Relaxed structures from a DFT study of interstitial Li at the In core of the 90° Shockley partial in InP (F-43m)

They can include metastable forms and reference structures, such as a clean host or a free molecule. Learned potentials proposed many of the starting structures, and made any amorphous part.

The defect in the dipole's cell (In288LiP288, charge -1), relaxed in r2SCAN:
577
Lattice="20.4103 -20.5032 0.021 22.9027 20.5032 -0.0398 0 0 16.707" pbc="T T T"
P 21.215 -17.521 0.017
In 23.605 -16.656 0.014
P 16.276 -14.093 0.018
In 18.693 -13.242 0.015
P 11.414 -10.665 0.028
P 18.672 -10.679 0.009
In 13.837 -9.799 0.007
In 21.085 -9.826 0.004
P 21.135 -7.265 0.002
In 8.947 -6.371 0.02
In 30.698 -6.431 0.01
P 30.766 -3.877 -0.008
P 37.683 -3.917 -0.004
P 8.848 -3.813 0.02
In 3.963 -2.981 0.015
In 18.934 -2.991 -0.005
In 1.118 0.428 0.022
In 8.177 0.407 0.04
P 36.874 2.935 0.002
P 22.072 2.991 -0.014
In 39.281 3.846 -0.015
In 24.496 3.865 -0.017
P 24.601 6.421 -0.01
P 31.882 6.36 0.034
P 17.447 6.45 -0.005
In 34.305 7.249 -0.001
In 19.841 7.291 -0.012
In 27.026 7.264 -0.003
P 19.842 9.839 -0.003
P 27.053 9.827 -0.006
In 15.046 10.639 0.018
In 22.24 10.697 -0.012
In 29.473 10.684 0.008
P 29.437 13.249 -0.011
P 22.183 13.251 -0.014
In 17.386 14.044 -0.009
In 24.586 14.105 -0.017
P 24.457 16.66 -0.028
In 19.629 17.501 -0.024
P 3.543 -0.442 0.081
In 31.88 3.773 0.094
P 15.004 13.179 0.068
In 33.161 -3.051 0.235
In 14.576 0.6 0.186
P 33.911 -0.616 0.845
In 12.072 0.588 1.403
P 35.991 -0.596 1.807
P 12.749 -3.703 1.938
In 12.667 -6.294 2.039
P 30.031 -0.491 1.99
In 25.391 0.442 1.987
P 11.433 3.067 2.01
In 6.736 3.902 2.028
In 13.823 3.989 1.996
In 9.052 7.3 2.017
P 17.619 -17.51 2.106
In 20.024 -16.651 2.106
P 19.909 -14.095 2.1
P 27.079 -14.058 2.069
In 15.023 -13.27 2.107
In 22.312 -13.241 2.095
P 15.034 -10.685 2.1
P 22.283 -10.684 2.09
P 29.448 -10.67 2.07
In 31.86 -9.886 2.08
In 10.213 -9.762 2.12
In 17.46 -9.829 2.1
In 24.681 -9.819 2.087
P 31.848 -7.356 2.081
P 17.516 -7.26 2.101
P 24.719 -7.267 2.083
P 10.229 -7.17 2.109
In 19.943 -6.408 2.092
In 27.119 -6.417 2.078
P 27.223 -3.863 2.068
P 5.221 -3.817 2.115
P 20.098 -3.847 2.095
In 36.518 -3.097 2.103
In 15.286 -2.955 2.053
In 22.525 -2.969 2.076
In 29.621 -3.026 2.076
In 7.641 -2.921 2.145
P 15.937 -0.467 2.085
P 22.944 -0.429 2.056
In 4.779 0.432 2.144
In 18.307 0.423 2.099
In 40.848 0.441 2.065
P 4.383 2.977 2.078
P 18.505 2.981 2.076
P 25.711 2.991 2.058
In 35.545 3.708 2.094
In 28.174 3.817 2.064
In 20.906 3.858 2.08
P 35.506 6.316 2.075
P 21.005 6.413 2.08
P 28.245 6.39 2.078
P 13.848 6.504 2.073
In 30.681 7.239 2.126
In 16.261 7.283 2.082
In 23.41 7.281 2.081
P 16.248 9.819 2.105
P 23.436 9.84 2.08
P 30.704 9.826 2.096
In 18.639 10.676 2.086
In 25.849 10.698 2.081
P 18.583 13.223 2.088
P 25.811 13.259 2.076
In 20.969 14.092 2.076
In 28.226 14.125 2.082
P 20.836 16.643 2.062
In 23.221 17.511 2.057
P 22.849 20.058 2.06
In 34.23 -6.518 2.201
P 33.036 2.874 2.229
P 7.235 -0.38 2.256
P 34.169 -3.992 2.352
In 32.368 0.384 2.616
P 12.344 -0.379 3.863
In 28.835 0.42 4.037
In 37.13 0.417 4
P 30.644 -4.061 4.147
In 11.633 -2.883 4.096
P 26.441 -0.439 4.129
P 39.611 -0.439 4.104
Li 12.505 2.153 4.06
P 14.914 2.953 4.116
P 7.847 3.092 4.145
In 39.281 3.836 4.149
In 24.512 3.856 4.15
In 10.187 4.004 4.113
P 10.249 6.52 4.118
In 19.643 17.529 4.146
P 21.224 -17.52 4.193
In 23.617 -16.658 4.192
P 16.275 -14.102 4.189
P 23.503 -14.105 4.184
In 18.692 -13.249 4.187
In 25.893 -13.245 4.174
P 11.418 -10.677 4.199
P 18.676 -10.687 4.182
P 25.853 -10.696 4.173
In 28.248 -9.863 4.165
In 13.83 -9.77 4.178
In 21.087 -9.832 4.179
P 21.138 -7.273 4.175
P 28.25 -7.326 4.167
P 13.858 -7.18 4.157
In 30.663 -6.578 4.174
In 16.31 -6.374 4.185
In 23.543 -6.402 4.169
In 9.029 -6.236 4.201
P 37.704 -3.894 4.201
P 16.432 -3.807 4.192
P 23.684 -3.848 4.163
P 9.062 -3.62 4.208
In 3.933 -2.992 4.193
In 18.902 -2.972 4.177
In 26.092 -2.984 4.156
P 3.539 -0.447 4.186
P 19.363 -0.439 4.233
In 14.814 0.318 4.191
In 1.131 0.431 4.168
In 21.796 0.436 4.172
P 29.359 2.946 4.176
P 22.088 2.988 4.161
P 36.855 2.968 4.168
In 17.33 3.839 4.157
P 17.404 6.392 4.173
P 24.618 6.42 4.161
P 31.878 6.352 4.235
In 34.308 7.233 4.167
In 12.657 7.303 4.165
In 19.808 7.254 4.168
In 27.041 7.28 4.161
P 12.643 9.834 4.167
P 19.825 9.808 4.171
P 27.081 9.852 4.164
In 15.053 10.628 4.201
In 22.223 10.679 4.169
In 29.503 10.734 4.176
P 15.024 13.159 4.246
P 22.171 13.235 4.165
P 29.509 13.319 4.164
In 17.39 14.061 4.182
In 24.573 14.093 4.161
P 24.436 16.647 4.15
In 31.862 3.764 4.313
In 32.941 -3.107 4.43
In 8.327 0.577 4.386
P 32.254 -0.635 5.081
In 10.768 0.512 5.718
P 30.178 -0.633 5.947
In 29.585 -3.121 6.222
P 36.139 -0.483 6.151
In 40.843 0.432 6.183
In 25.354 0.458 6.243
P 11.419 3.025 6.152
P 25.692 3.003 6.248
In 20.894 3.843 6.243
In 28.139 3.854 6.238
P 13.837 6.427 6.235
In 9.053 7.296 6.229
In 23.408 7.268 6.247
P 25.801 13.242 6.247
In 28.214 14.103 6.245
P 20.838 16.652 6.238
In 23.224 17.522 6.24
P 22.874 20.072 6.223
P 17.603 -17.517 6.281
In 20.013 -16.662 6.282
P 19.901 -14.103 6.278
P 27.078 -14.065 6.276
In 15.065 -13.227 6.277
In 22.305 -13.25 6.274
P 15.049 -10.655 6.262
P 22.275 -10.692 6.27
P 29.448 -10.669 6.258
In 31.855 -9.865 6.281
In 10.216 -9.768 6.286
In 17.475 -9.819 6.268
In 24.673 -9.828 6.26
P 17.528 -7.258 6.26
P 24.705 -7.276 6.261
P 31.845 -7.332 6.286
P 10.229 -7.176 6.284
In 34.238 -6.511 6.349
In 19.951 -6.408 6.262
In 27.108 -6.446 6.259
In 12.667 -6.299 6.266
P 20.103 -3.852 6.255
P 27.189 -3.897 6.255
P 5.197 -3.846 6.271
P 12.74 -3.704 6.274
In 22.528 -2.978 6.254
In 36.5 -3.024 6.271
In 7.604 -2.926 6.276
In 15.256 -2.934 6.31
P 6.981 -0.435 6.33
P 22.945 -0.44 6.258
In 4.609 0.424 6.312
In 18.145 0.427 6.314
P 4.372 2.982 6.268
P 18.48 2.975 6.252
In 35.633 3.838 6.284
In 6.737 3.891 6.27
In 13.839 3.887 6.259
P 21 6.402 6.253
P 28.234 6.418 6.257
P 35.552 6.405 6.26
In 16.239 7.257 6.268
In 30.669 7.265 6.301
P 16.242 9.799 6.287
P 23.433 9.827 6.253
P 30.7 9.843 6.27
In 18.636 10.659 6.26
In 25.845 10.681 6.251
P 18.589 13.206 6.261
In 20.969 14.097 6.252
P 34.184 -3.978 6.444
P 15.687 -0.396 6.439
P 33.215 2.937 6.409
In 33.817 0.442 6.799
P 10.552 -0.458 8.083
In 29.112 0.431 8.164
In 37.347 0.393 8.208
P 25.87 -10.654 8.349
In 28.272 -9.814 8.346
P 28.298 -7.267 8.349
P 13.89 -7.226 8.331
P 30.767 -3.876 8.345
P 37.685 -3.919 8.349
P 23.688 -3.842 8.346
In 26.096 -2.959 8.335
In 11.267 -2.93 8.277
P 26.618 -0.434 8.262
P 39.748 -0.449 8.306
In 21.774 0.441 8.33
P 7.934 2.981 8.324
P 22.071 2.99 8.337
P 29.392 2.975 8.303
P 15.011 3.097 8.345
In 39.284 3.847 8.339
In 10.285 3.9 8.29
In 17.387 3.907 8.349
In 24.494 3.864 8.334
P 10.259 6.441 8.293
P 24.6 6.42 8.343
In 12.658 7.262 8.329
In 19.838 7.288 8.345
In 27.024 7.264 8.349
P 12.649 9.796 8.332
P 27.052 9.827 8.347
In 22.239 10.695 8.342
P 22.183 13.249 8.34
P 29.435 13.248 8.343
In 17.387 14.041 8.345
In 24.586 14.103 8.337
P 24.457 16.659 8.326
In 19.63 17.5 8.329
P 21.216 -17.521 8.373
In 23.606 -16.656 8.375
P 16.276 -14.092 8.371
P 23.508 -14.097 8.363
In 18.693 -13.242 8.369
In 25.887 -13.199 8.351
P 11.414 -10.665 8.381
P 18.672 -10.678 8.363
In 13.838 -9.801 8.357
In 21.085 -9.826 8.359
P 21.134 -7.265 8.357
In 8.945 -6.374 8.376
In 16.333 -6.406 8.355
In 23.543 -6.401 8.351
In 30.699 -6.43 8.364
P 16.487 -3.851 8.355
P 8.846 -3.817 8.376
In 3.962 -2.981 8.372
In 18.933 -2.992 8.351
P 19.371 -0.458 8.35
P 3.543 -0.443 8.44
In 1.119 0.428 8.379
In 8.16 0.403 8.41
P 36.876 2.937 8.356
In 31.877 3.774 8.447
P 17.444 6.446 8.353
P 31.881 6.361 8.387
In 34.304 7.249 8.352
P 19.841 9.836 8.351
In 15.045 10.637 8.376
In 29.472 10.683 8.361
P 15.004 13.178 8.423
In 33.164 -3.058 8.59
In 14.54 0.585 8.551
P 33.912 -0.619 9.201
In 12.061 0.592 9.831
P 35.989 -0.601 10.142
P 12.753 -3.724 10.291
P 30.023 -0.491 10.335
In 25.38 0.444 10.343
P 27.084 -14.059 10.421
P 22.283 -10.685 10.444
P 29.451 -10.682 10.424
In 31.86 -9.889 10.435
In 24.681 -9.821 10.442
P 31.847 -7.358 10.433
P 24.718 -7.268 10.437
In 19.941 -6.409 10.447
In 27.119 -6.418 10.433
In 12.669 -6.306 10.391
P 27.221 -3.864 10.421
In 22.522 -2.97 10.431
In 29.619 -3.028 10.428
In 15.279 -2.933 10.416
P 22.937 -0.43 10.414
In 40.847 0.443 10.419
P 4.394 2.979 10.433
P 11.433 3.037 10.365
P 18.511 2.981 10.432
P 25.708 2.991 10.41
In 35.543 3.708 10.445
In 28.17 3.82 10.416
In 6.753 3.9 10.391
In 13.792 3.949 10.404
In 20.906 3.857 10.432
P 35.505 6.316 10.428
P 21.007 6.413 10.434
P 28.243 6.392 10.431
P 13.845 6.478 10.431
In 9.065 7.282 10.381
In 16.251 7.272 10.442
In 23.41 7.281 10.434
P 23.437 9.84 10.434
P 30.703 9.824 10.449
In 18.637 10.672 10.441
In 25.848 10.697 10.435
P 18.582 13.22 10.442
P 25.81 13.259 10.43
In 20.969 14.09 10.43
In 28.225 14.125 10.436
P 20.836 16.642 10.417
In 23.22 17.511 10.412
P 22.847 20.057 10.415
P 17.619 -17.509 10.46
In 20.025 -16.651 10.462
P 19.91 -14.095 10.454
In 15.022 -13.27 10.46
In 22.312 -13.241 10.451
P 15.032 -10.686 10.452
In 10.212 -9.765 10.474
In 17.459 -9.83 10.454
P 17.515 -7.262 10.457
P 10.228 -7.175 10.463
P 5.221 -3.818 10.47
P 20.096 -3.848 10.452
In 36.514 -3.104 10.454
In 7.642 -2.921 10.505
P 15.907 -0.445 10.467
In 4.779 0.432 10.503
In 18.28 0.425 10.458
In 30.679 7.239 10.479
P 16.247 9.812 10.459
In 34.228 -6.52 10.556
P 7.231 -0.381 10.626
P 33.033 2.876 10.582
P 34.165 -3.992 10.71
In 32.353 0.39 10.959
P 12.325 -0.423 12.214
In 11.637 -2.889 12.447
In 28.831 0.424 12.381
In 37.115 0.415 12.356
P 21.228 -17.519 12.547
In 23.623 -16.66 12.545
P 16.273 -14.102 12.543
P 23.506 -14.106 12.538
In 18.69 -13.25 12.54
In 25.898 -13.249 12.527
P 18.675 -10.689 12.536
P 25.854 -10.699 12.526
In 28.251 -9.87 12.517
In 13.83 -9.773 12.532
In 21.086 -9.833 12.532
P 21.138 -7.274 12.529
P 28.249 -7.332 12.52
P 13.858 -7.185 12.511
In 30.661 -6.582 12.526
In 16.308 -6.371 12.539
In 23.543 -6.403 12.523
P 30.639 -4.065 12.498
P 16.428 -3.805 12.546
P 23.683 -3.849 12.517
In 3.934 -2.991 12.547
In 18.897 -2.969 12.532
In 26.091 -2.983 12.508
P 3.537 -0.447 12.543
P 26.439 -0.438 12.48
P 39.6 -0.439 12.452
In 1.129 0.431 12.523
In 14.72 0.399 12.545
In 21.787 0.437 12.528
P 29.357 2.947 12.528
P 14.93 2.971 12.469
P 22.09 2.987 12.513
P 36.851 2.967 12.519
P 7.878 3.106 12.499
In 17.319 3.836 12.511
In 39.278 3.836 12.502
In 10.266 3.942 12.467
In 24.512 3.856 12.503
P 17.412 6.392 12.527
P 24.618 6.42 12.514
P 10.261 6.481 12.47
In 34.307 7.231 12.521
In 12.656 7.298 12.516
In 19.809 7.257 12.521
In 27.04 7.28 12.516
P 12.644 9.831 12.52
P 19.828 9.81 12.525
P 27.08 9.851 12.518
In 22.224 10.681 12.522
In 29.502 10.732 12.529
P 22.172 13.237 12.519
P 29.507 13.316 12.517
In 17.389 14.06 12.535
In 24.573 14.094 12.515
P 24.436 16.648 12.504
In 19.64 17.529 12.498
P 11.417 -10.679 12.553
In 9.027 -6.24 12.554
P 37.701 -3.894 12.554
P 9.064 -3.63 12.561
P 19.356 -0.437 12.586
P 31.876 6.353 12.587
In 15.053 10.626 12.554
P 15.024 13.158 12.599
In 8.352 0.588 12.746
In 31.86 3.766 12.667
In 32.933 -3.111 12.79
P 32.247 -0.635 13.424
In 10.839 0.586 13.999
P 30.173 -0.637 14.288
P 36.131 -0.483 14.509
In 40.833 0.431 14.534
P 11.442 3.032 14.529
P 17.601 -17.517 14.632
In 20.012 -16.663 14.633
P 19.9 -14.104 14.631
P 27.083 -14.065 14.63
In 22.305 -13.251 14.626
In 15.063 -13.227 14.632
P 15.048 -10.655 14.618
P 22.275 -10.693 14.623
P 29.452 -10.68 14.609
In 31.854 -9.866 14.631
In 10.215 -9.77 14.64
In 17.474 -9.82 14.622
In 24.673 -9.829 14.611
P 17.528 -7.259 14.611
P 24.705 -7.278 14.613
P 31.844 -7.333 14.639
P 10.229 -7.179 14.637
In 19.951 -6.408 14.615
In 27.108 -6.448 14.61
In 12.667 -6.304 14.622
P 20.104 -3.852 14.606
P 27.187 -3.898 14.606
P 5.2 -3.845 14.624
P 12.739 -3.716 14.628
In 29.584 -3.126 14.576
In 22.528 -2.978 14.607
In 36.498 -3.023 14.624
In 7.607 -2.924 14.623
P 22.949 -0.44 14.609
In 25.358 0.458 14.596
P 4.382 2.983 14.621
P 18.492 2.976 14.601
P 25.691 3.004 14.603
In 20.9 3.844 14.597
In 35.629 3.834 14.638
In 6.751 3.891 14.612
In 13.826 3.87 14.561
In 28.138 3.853 14.592
P 13.84 6.42 14.585
P 21.003 6.404 14.606
P 28.234 6.416 14.611
P 35.551 6.403 14.614
In 9.065 7.282 14.569
In 16.237 7.256 14.613
In 23.41 7.269 14.601
P 16.244 9.799 14.639
P 23.434 9.828 14.607
P 30.699 9.842 14.624
In 18.636 10.66 14.613
In 25.846 10.682 14.606
P 18.589 13.208 14.615
P 25.801 13.243 14.6
In 20.969 14.098 14.605
In 28.214 14.104 14.598
P 20.836 16.653 14.591
In 23.222 17.523 14.592
P 22.867 20.072 14.574
In 34.237 -6.512 14.701
In 15.245 -2.92 14.655
P 6.989 -0.434 14.677
In 4.618 0.424 14.663
In 18.128 0.431 14.658
In 30.669 7.263 14.655
P 34.182 -3.979 14.799
P 15.666 -0.381 14.765
P 33.211 2.935 14.759
In 33.801 0.435 15.153
P 10.561 -0.444 16.374
In 29.129 0.427 16.52
In 11.264 -2.915 16.614
P 26.631 -0.434 16.61
In 37.339 0.389 16.572
In 10.276 3.91 16.6
P 23.508 -14.098 16.715
In 25.887 -13.2 16.699
P 25.87 -10.654 16.702
In 28.271 -9.815 16.691
P 28.297 -7.268 16.7
P 13.889 -7.223 16.69
In 16.333 -6.406 16.704
In 23.545 -6.4 16.704
P 16.488 -3.851 16.693
P 23.691 -3.841 16.698
In 26.1 -2.959 16.689
P 19.373 -0.456 16.69
P 39.744 -0.448 16.66
In 21.777 0.441 16.678
P 7.932 2.982 16.684
P 29.395 2.973 16.656
P 15.021 3.109 16.666
In 17.398 3.912 16.689
P 10.259 6.448 16.655
In 12.658 7.267 16.665
P 12.649 9.801 16.684
